Simulation summary

## gas-phase ligand-exchange reaction SiH2I2 + SiCl(CH3)3 → SiHClI2 + SiH(CH3)3
transition-state theory with Eckart tunneling on r²SCAN-D4//ωB97X-D3(BJ) results
remark: not checked against measurements
log10 of the rate constant in cm³ molecule⁻¹ s⁻¹ (100 °C, high-pressure limit): -38.8
log10 of the rate constant in cm³ molecule⁻¹ s⁻¹ (200 °C, high-pressure limit): -33.9
log10 of the rate constant in cm³ molecule⁻¹ s⁻¹ (300 °C, high-pressure limit): -30.6
log10 of the rate constant in cm³ molecule⁻¹ s⁻¹ (400 °C, high-pressure limit): -28.3

## α-cristobalite SiO2 (101) with a trimethylsiloxy grafting density of 2.4 nm⁻² and a surface OH density of 2.4 nm⁻², C atom (in a molecule with no bond to the surface; bonded to 3 H and O; C-O 1.39 Å; one of 3 alike) of intact adsorbed Hf(OMe)4, at a coverage of 0.61/nm²
HSE06 ΔSCF on r²SCAN+rVV10 geometries results
remark: its lab check passed, but had no case like this; one of several forms of this termination
core-level C 1s binding energy (from the vacuum level of the adsorbate-free surface, calibrated to one measured line): 291.56 eV

## monoclinic ZrO2, Cl atom occupying an O lattice site complexed with a Sr atom occupying a Zr lattice site, charge -2, spin 1/2, on the O site with 3 Zr at a mean 2.09 Å, about C1 symmetry, nucleus: Zr with 7 O at 2.06 to 2.30 Å, 3.09 Å from the atom with the most spin
HSE06 hybrid DFT results
remark: not checked against measurements
quadrupole coupling eQVzz/h of ⁹¹Zr: 14.7 MHz
field-gradient asymmetry η: 0.69

## free sheet of graphene, one impact of a neutral 25 eV Xe atom, incident along the normal, aimed at a point 0.1 Å from the highest C atom, on a line that passes 0.10 Å from C at the top and 1.36 Å from C at the top, slab at 0 K, at the moment of the greatest force on the projectile
PBEsol on r²SCAN geometries results
remark: not checked against measurements; one trajectory, not a mean
potential energy (relative to the slab at rest and the projectile far away): 8.09 eV

## (3OH + H2O)/AlN(0001) with one adsorbate on each top-layer Al, surface O atom (bonded to H and Al; accepting an H bond from O; level with the adsorbate-free surface's top heavy atom) beside intact adsorbed AlCl3, at a coverage of 1.00/nm²
HSE06 ΔSCF on r²SCAN+rVV10 geometries results
remark: its lab check passed, but had no case like this; the slab has an unscreened polarization field; the surface is metastable, as it has a lower form; the slab's own field lowers the top's lines by roughly 0.55 eV against the substrate's; a bond of the surface opens
core-level O 1s binding energy (from the vacuum level of the adsorbate-free surface, calibrated to one measured line): 536.32 eV

## CH3N* → CH3* + N*, Al/Cu-terminated θ-CuAl2(101)
harmonic transition-state theory on rev-vdW-DF2 results
remark: this method missed its lab check on barriers; the surface itself rearranges; a lower minimum than the products' lies just after the saddle
log10 of the backward rate constant in s⁻¹ (300 °C, per site at unit coverages): -7.7

## CuAu-ordered GaAlAs2 in P-4m2, Pd on Ga's site, an ordered alloy
DD-RSH-CAM results
emission width at 300 K (electron capture at charge 0): 0.20 eV

## MgAl2O4 spinel, Co in an interstitial position
DD-RSH-CAM results
remark: a lower state may be missing; less sure for a partly filled d or f shell; the host's gap may be too wide; this method missed its lab check
transition level above valence band (+3/+2): 1.99 eV
transition level below conduction band (+3/+2): 7.25 eV
transition level above valence band (+2/+1): 6.36 eV
transition level below conduction band (+2/+1): 2.88 eV

## gaseous GeF(dmamp), name: (1-dimethylamino-2-methyl-2-propoxo)fluorogermanium
G0W0@ωB97X-D3(BJ)//ωB97X-D3(BJ) results
binding energy of occupied level 13 (counted from the highest, with levels of like energy grouped): 14.4 eV
binding energy of occupied level 14 (counted from the highest, with levels of like energy grouped): 14.7 eV
binding energy of occupied level 15 (counted from the highest, with levels of like energy grouped): 15.0 eV
binding energy of occupied level 16 (counted from the highest, with levels of like energy grouped): 15.1 eV
binding energy of occupied level 17 (counted from the highest, with levels of like energy grouped): 15.5 eV
binding energy of occupied level 18 (counted from the highest, with levels of like energy grouped): 15.8 eV

## Sn-O bond breaking by H3PO4(aq) in SnO modeled as a Sn(OH)-OSnOH cluster, explicit solvation by 3 further H2O, 1 mol dm⁻³ etchant, mechanism in which the metal first coordinates the new ligand
r²SCAN-D4/SMD//B3LYP-D4 results
remark: this method missed its lab check; the change with temperature is unreliable; rough, as its top isn't a saddle; the metal has fewer neighbors than in many solids, so may react far more easily than its film; the metal may hold too few waters; ωB97M-V's barriers on metals are below measured ones; forms with a further bridge, which can be much lower, were left out
log10 of the Eyring rate per bond in s⁻¹ (80 °C, 1 mol/L of etchant): 9.3
log10 of the Eyring rate per bond in s⁻¹ (160 °C, 1 mol/L of etchant): 9.7

## gallium zinc oxide (amorphous, 2 Ga per 1 Zn), Zn atom (bonded to 4 O; 3.95 Å from the defect) at an O vacancy (charge +2; the missing O was bonded to 2 Ga and 1 Zn; nearest metals Ga at 2.1 Å, Zn at 2.1 Å, Ga at 2.5 Å, Zn at 2.8 Å and Ga at 3.1 Å)
r2SCAN meta-GGA results
remark: not checked against measurements; a learned potential made the glass; includes a lasting rearrangement of the glass; without the cell's charged background, about 0.2 eV higher per unit of positive charge; with the core hole its sign may differ
initial-state Zn 1s binding-energy shift (relative to its element's mean in the defect-free film): 0.09 eV
initial-state Zn 1s binding-energy shift (relative to the same atom without the defect): -0.16 eV

## TiSi2(001) (Strukturbericht C54, clean surface), F atom (bonded to Ti, and to Ti of the surface; one of 2 alike) of intact adsorbed TiF4, at a coverage of 0.64/nm²
RPBE ΔSCF on r²SCAN+rVV10 geometries results
remark: its lab check passed, but had no case like this; the thin slab distorts; the surface is metastable, as it has a lower form
core-level F 1s binding energy (from the Fermi level, calibrated to one measured line): 684.69 eV

## gaseous Ru(PhEt)(dmbd), name: (2,3-dimethylbutadiene)(ethylbenzene)ruthenium
G0W0@ωB97X-D3(BJ)//ωB97X-D3(BJ) results
remark: not checked against measurements
binding energy of occupied level 25 (counted from the highest, with levels of like energy grouped): 22.1 eV
binding energy of occupied level 26 (counted from the highest, with levels of like energy grouped): 23.3 eV
binding energy of occupied level 27 (counted from the highest, with levels of like energy grouped): 23.9 eV
binding energy of occupied level 28 (counted from the highest, with levels of like energy grouped): 25.1 eV
binding energy of occupied level 29 (counted from the highest, with levels of like energy grouped): 26.8 eV

## ZnTe (F-43m) with Li on 1.56% of the Zn sites (2.8×10²⁰ cm⁻³), periodic array of neutral dopants, at the undoped r2SCAN+rVV10 lattice, no spin-orbit coupling
r2SCAN meta-GGA results
remark: the same calculation in HSE06 missed its lab check
rise of the absorption edge: 0.201 eV
optical effective mass of the holes: 0.524 m_e
unscreened plasma energy: 0.855 eV

## pristine Mo(110), ordered monolayer of the alcohol C4H10O (R-OH → RO* + ½ H2, R = butyl)
BEEF-vdW on rev-vdW-DF2 geometries results
remark: not checked against measurements; a small difference, which magnifies errors
reaction energy per added molecule (on going from 3.58 to 4.09 per nm², negative if favourable): -1.3 eV
reaction energy per added molecule (on going from 4.09 to 4.77 per nm², negative if favourable): -1.0 eV

## H transfer from adsorbed CH3CH2I to the surface, leaving adsorbed CH2CH2I, on Ru(0001) already bearing 1.9 MeCp ligands per square nanometer, slab cell with a surface area of 1.59 nm²
optB88-vdW//rev-vdW-DF2 results
remark: the same calculation in rev-vdW-DF2 missed its lab check on clean surfaces' barriers; the saddle is mainly another motion than the bond's breaking; further bonds break past the saddle; the top lies below the separated reactants or products
activation barrier from the adsorbed reactant: 0.05 eV

## H interstitial in an amorphous Sn-Zn mixed oxide (Sn:Zn = 1:2 by moles of metal), S6 (154-atom structural model)
r²SCAN + transition-state theory results
remark: a learned potential made the glass; the activation energy is too high, to judge by measurements on In-Ga-Zn oxides
log10 of the defect's diffusivity in cm²/s (charge +1, at 100 °C): -15.8
log10 of the defect's diffusivity in cm²/s (charge +1, at 200 °C): -12.7
log10 of the defect's diffusivity in cm²/s (charge +1, at 300 °C): -10.7
log10 of the defect's diffusivity in cm²/s (charge +1, at 400 °C): -9.3

## N3≡Ga• + NH2 near the polar-face Si3N4/Al0.25Ga0.75N interface, in Al0.25Ga0.75N, 0.6 Å from the metal-polar Al0.25Ga0.75N(0001)/Si3N4 interface (no. 1)
HISS results
remark: one site in one model; the defect moves or rebonds away from this site; the site was built around H, so may be tight; a lower structure may be missing; the passivant also bonds to other atoms; its depth differs with its charge; not checked against measurements
binding energy (positive if bound) relative to a free NH2 radical (Fermi level at the CBM of Al0.25Ga0.75N): 3.06 eV

## In-Ga-Zn oxide (amorphous, 1:4:1 metal atomic ratio), O atom (bonded to 1 Ga and 3 Zn; 3.67 Å from the defect) at interstitial H (charge +1; as a hydroxyl; nearest metals Ga at 2.3 Å, Ga at 2.4 Å, Ga at 2.7 Å, Ga at 3.0 Å and Ga at 3.0 Å)
r2SCAN meta-GGA results
remark: not checked against measurements; a learned potential made the glass; without the cell's charged background, about 0.2 eV higher per unit of positive charge; with the core hole its sign may differ
initial-state O 1s binding-energy shift (relative to its element's mean in the defect-free film): 0.17 eV
initial-state O 1s binding-energy shift (relative to the same atom without the defect): 0.03 eV

## In-Ga-Zn oxide (amorphous, 2:1:3 metal atomic ratio), O atom (bonded to 1 In, 1 Ga and 1 Zn; 2.83 Å from the defect) at interstitial H (charge -1; as H on metal; nearest metals In at 1.8 Å, Ga at 1.9 Å, Zn at 2.5 Å, Zn at 3.2 Å and In at 3.3 Å)
HSE06 on r²SCAN geometries results
remark: such values missed their lab check; a learned potential made the glass; usually not the lowest form at this charge; includes a lasting rearrangement of the glass
quadrupole coupling C_Q of ¹⁷O: 4.49 MHz

## Ge in Fd-3m, no. 227, platinum replacing germanium at the Shockley partial of 90° character, Burgers vector 1/6⟨112⟩, line along ⟨110⟩, glide plane (111), core structure: glide set, with the double-period reconstruction, one defect per 16.1 Å of line
HSE06 on r²SCAN geometries results
remark: the same calculation in r2SCAN missed its lab check in Si; an electronic state is unsure
binding energy to the dislocation (positive if they attract, Fermi level at mid-gap, charge -2 at the core and 0 in the bulk): 1.11 eV
binding energy to the dislocation (positive if they attract, charge 0): 0.99 eV
binding energy to the dislocation (positive if they attract, charge -1): 1.13 eV

## amorphous SiOCN with 11% H (modelled as Si40O40N18C10H14), reaction Si-N + H2S → Si-SH + H-N of one molecule with one Si-N bond, at one 1.74 Å bond picked as typical, with the attacked Si bonded to 2 O and 2 N, and the leaving N to 3 Si at angles of 107° and 124° to the bond
PBE0-D3(BJ) on r²SCAN+rVV10 geometries results
remark: not checked against measurements; the glass is a bond-switching model
energy of the molecule beside the bond before it reacts (relative to the free gas and the empty glass): -0.66 eV

## pristine W(110), surface W atom (bonded to H and 10 W, and to C of the adsorbate; level with the adsorbate-free surface's top heavy atom) beside intact adsorbed (benzene)(1,3-cyclohexadiene)ruthenium, at a coverage of 0.88/nm²
r²SCAN ΔSCF on r²SCAN+rVV10 geometries results
remark: its lab check passed, but had no case like this; partly dissociated, with a bond stretched by over 18%
core-level W 4f7/2 binding energy (from the Fermi level, calibrated to one measured line): 31.11 eV
core-level W 4f7/2 binding-energy shift (relative to the substrate's own line): -0.28 eV
initial-state part of the W 4f7/2 shift (relative to the substrate's own line): -0.18 eV
final-state (screening) part of the W 4f7/2 shift (relative to the substrate's own line): -0.10 eV

## BAs in F-43m, in shear on (001) along [110], other stresses relaxed
r2SCAN meta-GGA results
volume change (at 28% shear strain): 6.5 %